## a shorted capacitor of tetragonal (P4mm) BaTiO3 (001) between TiN(001) electrodes, 16 cation planes thick, ending in TiO2 below and BaO above, rock-salt TiN strained to fit the film, abrupt single-domain model, polarized toward the top interface, at the interface that the polarization points away from
r2SCAN+rVV10 results
remark: not checked against measurements; the electrode is strained by up to 6.1%
areal density of Ti(film)–Ti(electrode) contacts: 25.4 per nm²
minimum separation between Ti atoms of the film and Ti atoms of the electrode: 2.91 Å
mean interatomic distance for film–electrode Ti···Ti contacts: 2.94 Å